Computed values

crystal & space group & theory & result \\
\hline
triclinic Sn2In3Mg4 & P-1, #2 & r2SCAN & plasma energy 6.76 eV; rms Fermi velocity ⟨v_F²⟩^(1/2) 10.3 ×10⁵ m/s; bulk resistivity × electron mean free path 11.8 ×10⁻¹⁶ Ω m²; minimum plasma frequency 5.98 eV; largest intraband plasma frequency 7.19 eV; resistivity scaling figure of merit ρλ for the best axis 10.6 ×10⁻¹⁶ Ω m² \\
monoclinic Co3Fe5 & P2/m, #10 & r2SCAN & density of states at the Fermi energy 0.37 per eV per atom \\
monoclinic VZrTe4 & P2/m, #10 & r2SCAN+rVV10 & V_zz at the Zr nucleus -5.03 ×10²¹ V/m²; η_Q(Zr) 0.45; unsigned quadrupole coupling constant (QCC) of Zr 21.4 MHz; frequency of the uppermost Zr NQR line 6.19 MHz; V_zz at the V nucleus 3.24 ×10²¹ V/m²; η_Q(V) 0.96 \\
monoclinic InSr5S6 & C2/m, #12 & r2SCAN+rVV10 & separation of the two highest valence bands in the VBM spin channel 1.70 eV \\
trigonal V2PaAgO8 & P-3m1, #164 & r2SCAN & calculated smallest valence-to-conduction band separation at the same k-point 2.74 eV; calculated E_g^SOC 2.57 eV \\
tetragonal Ga2Rh4CrY & P4/mmm, #123 & r2SCAN & volume per atom 15 Å³/atom \\
Y4Ag3In2 & C2/m & r2SCAN & In 5p orbital occupancy per atom 2.7; occupied In 5p band center relative to the Fermi level -2.01 eV \\
monoclinic MoWMnO6 & Pc, #7 & r2SCAN+U & Bader volume averaged over Mn sites 9.5 Å^3; Bader volume averaged over W sites 8.6 Å^3; Bader volume averaged over Mo sites 10.6 Å^3; Bader volume averaged over O sites 12.6 Å^3 \\
cubic SnBaB12 & Fm-3m, #225 & r2SCAN + SOC & spin-orbit-induced spin splitting in the valence band 0.00 meV; k-linear spin-splitting coefficient of the valence band 0.00 eV Å; magnitude of the conduction-band spin splitting 0.00 meV; conduction-band spin-splitting constant α 0.00 eV Å \\
trigonal Os2FeO8 & P-3, #147 & r2SCAN+rVV10 & calculated E_g^SOC 0.00 eV \\
orthorhombic Al5IrNiLa & Imm2, #44 & r2SCAN & imaginary part of the interband dielectric function at 0.5 eV 45; imaginary part of the interband dielectric function at 0.75 eV 39; imaginary part of the interband dielectric function at 1 eV 36; imaginary part of the interband dielectric function at 1.25 eV 31; imaginary part of the interband dielectric function at 1.5 eV 24; imaginary part of the interband dielectric function at 2 eV 18 \\
rhombohedral Al2ZnPdSc4 & R-3m, #166 & r2SCAN & ρλ along the worst axis 20.7 ×10⁻¹⁶ Ω m² \\
triclinic RhO2F4 & P-1, #2 & r2SCAN+rVV10 & bulk modulus K 22 GPa \\
Sr3Ag4In4 & Immm & r2SCAN & imaginary part of the interband dielectric function at 3 eV 9.8; imaginary part of the interband dielectric function at 5 eV 3.2 \\
La6CuAl & I4/mmm & r2SCAN & ρλ along the worst axis 34.4 ×10⁻¹⁶ Ω m² \\
tetragonal Sr4GeP & P4/mmm, #123 & r2SCAN & plasma energy 2.30 eV; rms Fermi velocity ⟨v_F²⟩^(1/2) 4.50 ×10⁵ m/s; bulk resistivity × electron mean free path 46.8 ×10⁻¹⁶ Ω m²; minimum plasma frequency 2.22 eV; largest intraband plasma frequency 2.46 eV; resistivity scaling figure of merit ρλ for the best axis 42.9 ×10⁻¹⁶ Ω m² \\